Computed values

1. exchange reaction RhCl(CO)2(g) + In(CH3)3(g) → Rh(CH3)(CO)2(g) + In(CH3)2Cl(g): ωB97X-D3(BJ) r(Rh–C) for the bond formed in the first product 2.04 Å, MBO(Rh–C) for the new bond in the first product 0.86, Hirshfeld charge of Rh in the first product 0.23 e, d(In–Cl) of the new bond in the second product 2.36 Å, In–Cl Mayer bond order in the second product (new bond) 0.92, q(In) (Hirshfeld, second product) 0.62 e
2. gas-phase protolytic release of EtCpH from (EtCp)Rh(CO)2 by HCl, leaving RhCl(CO)2, EtCpH: 1-ethylcyclopentadiene: ωB97X-D3(BJ) R_Rh–C (reacting bond in reactant 1) 2.22 Å, Mayer bond index for the Rh-C bond that reacts in the first reactant 1.67, first reactant's Hirshfeld charge on rhodium 0.21 e, d(H–Cl) of the reacting bond in the second reactant 1.28 Å, Mayer bond order in reactant 2 of the H–Cl bond involved in the reaction 0.99